Crystal  Space group  System  Method  Remark  Result  observed
PbCdSn2Sb4  I-4  -  hybrid DFT (HSE06)  -  formation energy per atom 0.05 eV/atom  -
HfZrTiN2  R3m  -  DFT (LDA)  -  average volume per atom 12.7 A^3/atom  -
LuBiO3  R-3  at p = 2 GPa  DFT (r2SCAN)  -  average volume per atom 14.6 A^3/atom  -
Cd4MgS4Se  R3m  (11-20) biaxial strain, ε = +0.8%  DFT-PBEsol  -  strain-induced change in total energy 0.865 meV per atom; mean in-plane stress (negative in compression) 0.698 GPa  -
MgCdZn2  I4/mmm  lattice parameters set to MgAuZn2 values  hybrid DFT (HSE06)  without LO-TO splitting  highest phonon wavenumber at q = 0 (without LO–TO splitting) 266 cm^-1  -
In4GaP5  I-4  -3% uniaxial strain along [100]  MACE-MPA-0 (machine-learned potential)  -  average volume per atom 25.3 A^3/atom  -
MgCd4S2Se3  R3m  -  DFT-PBEsol  -  calculated band gap Eg 0.72 eV  -
CaCdCu4O6  Pmm2  -  DFT-PBEsol  -  lowest q = 0 optical phonon frequency ν_opt (minus sign if imaginary) 73.01 cm^-1  -
Ti2TaAu  Ama2  -  PET-OMAD-S (machine-learned potential)  without LO-TO splitting  highest phonon wavenumber at q = 0 (without LO–TO splitting) 305 cm^-1  -
Rb2ScInBr6  R-3  -  DFT (LDA)  doubtful: it includes the strain energy of another functional's geometry  formation energy per atom -1.78 eV/atom  -
CaTi2Ir2  I4/mmm  -  hybrid DFT (HSE06)  -  average volume per atom 19.3 A^3/atom  -
Sn2OFI  Cmme  -  PBEsol+D3  doubtful: it includes the strain energy of another functional's geometry  formation energy per atom -1.48 eV/atom  -
GaAl3N4  R-3m  uniaxial [1-100] strain of +1.5%  PET-OMat-S (machine-learned potential)  -  average volume per atom 8.8 A^3/atom  -
CsRbLi2Se2  P4mm  lattice parameters set to CsRbLi2S2 values  evGW0@PBEsol  -  calculated band gap Eg 4.18 eV  -
RuTiAl  I4mm  -  DFT-PBEsol  -  vL (polycrystal) 6.446 km s⁻¹; transverse elastic wave velocity in the polycrystal 3.419 km s⁻¹; ΘD (elastic) 467.0 K  -
Cs2Ag2ZrS3Se  P1  -  optB88-vdW  doubtful  hole effective mass (harmonic mean over directions) 0.936 m_e  -
GaAlAsSb  Pmc2_1  (100) biaxial strain, ε = +0.5%  hybrid DFT (HSE06)  -  lowest q = 0 optical phonon frequency ν_opt (minus sign if imaginary) 54.74 cm^-1  -
Zr3Ir6Fe2Co  C2/m  -  DFT (r2SCAN)  doubtful: the cell isn't fully relaxed; without LO-TO splitting  highest phonon wavenumber at q = 0 (without LO–TO splitting) 252 cm^-1  -
KRb3Zn2Se4  Cm  -  MACE-MPA-0+D3(BJ) (machine-learned potential)  -  transverse elastic wave velocity in the polycrystal 1.358 km s⁻¹; ΘD (elastic) 145.4 K  -
ScSbSe3  P21/m  -  DFT-PBEsol  doubtful  average electronic part of the relative permittivity 13.31; zero-frequency electronic refractive index (directional average) 3.648  -
NiAs-type magnesium telluride  -  (0001) biaxial strain, ε = +1.5%  TASK  -  calculated band gap Eg 2.68 eV  unstrained MgTe (phase not stated): band gap 3.6 eV
Ba4Pt  P2/m  -  rev-vdW-DF2  -  N(E) within ~0.2 eV of EF 0.676 states/eV per atom  -
B1 scandium monosulphide  -  -  LAK  -  N(E) within ~0.2 eV of EF 0.536 states/eV per atom; average Fermi velocity 7.316 10⁵ m/s  -
Cu2B2Te3S  C2  -  DFT-PBEsol  -  lowest q = 0 optical phonon frequency ν_opt (minus sign if imaginary) 65.46 cm^-1  -